Calculated properties

Compound	Symmetry	System	Method	Remark	Result
polar orthorhombic ZrO2(111) thin film (space group Pca2_1) with aluminum (111) top and bottom electrodes shorted together	-	MFM stack with abrupt interfaces, single-domain FE of 6 cation layers, FCC aluminum strained to the FE lattice, P counted from nonpolar cubic fluorite	RPBE on r²SCAN+rVV10 geometries	the same calculation in HSE06 missed its lab check	φ_Bn at the interface where P points from the electrode into the film 0.74 eV; n-type Schottky barrier with polarisation pointing towards the interface 0.85 eV; hole barrier Φ_h at the interface with negative bound polarization charge 3.20 eV; Φ_p (P pointing toward the interface) 3.09 eV
c-C(CHCH2)CHCHCHCHCH/Ru(10-11)	-	-	r²SCAN+rVV10//rev-vdW-DF2	the same calculation in rev-vdW-DF2 missed its lab check	ΔE_ads (negative for stable adsorption) -4.58 eV; formation energy w.r.t. CH4(g) + H2(g) 5.55 eV
NiSi	Pnma	dissolved Ga, rich limits set by the pure elements or spontaneous vacancies, ignoring other compounds	optB86b-vdW on r²SCAN geometries	the same calculation in r2SCAN missed its lab check; this route is in doubt	activation energy for Si-vacancy-mediated diffusion at equilibrium under Ni-rich conditions, referenced to the most stable site 2.30 eV; equilibrium E_a for Si-vacancy-assisted diffusion from the ground-state site, Si-rich 3.28 eV
γ-TiAl(110) slab with one In-for-Al substitution 5.5 Å from its Al-terminated surface	-	Miller indices refer to the four-atom cell	rev-vdW-DF2	this method missed its lab check on pure metals	substitutional incorporation energy (In source: gaseous InH3 minus 3/2 H2, Al sink: crystalline Al) -1.51 eV